Crystal	Space group	Theory	Remark	Magnetic moment [μB/atom]	measured
Ba3Cu2O5	P2221	DFT (r2SCAN)	-	0.00	-
arsenic selenide (As2Se3)	C2/m	DFT (r2SCAN)	-	0.00	-
Cu3GaO3	R-3m	DFT (r2SCAN)	-	0.00	-
Y2ZnGeO6	Ibca	DFT (r2SCAN)	-	0.00	-
K3SrNb2Mo2O12	C2/c	DFT (r2SCAN)	-	0.00	-
Nb8Fe7IrSb8	R3m	DFT (r2SCAN)	the magnetic order is undecided	0.00	-
Ca3HfO5	Pbca	DFT (r2SCAN)	-	0.00	-
FrDy2AlO5	P21/c	r²SCAN+rVV10	4f moments left out	0.00	-
Cu2Ge2O5	Cc	DFT (r2SCAN)	-	0.00	-
VSiF7	C2/c	r²SCAN+U+rVV10	the magnetic order is undecided	0.22	-
AlB2-type manganese diboride	-	DFT (r2SCAN)	-	0.00	saturation moment per atom 0.0833 μB (AlB2 type, bulk magnetic measurements)
BiRh2IrO6	Cmmm	DFT (r2SCAN)	-	0.00	-
ScMn3P3	P-31m	r²SCAN+rVV10	-	0.00	-
Mg2CoWO6	C2/m	r²SCAN+U	-	0.00	-
Ta2ReOs	Fm-3m	DFT (r2SCAN)	-	0.00	-
CrVTe4	Pnma	r²SCAN+rVV10	-	0.00	-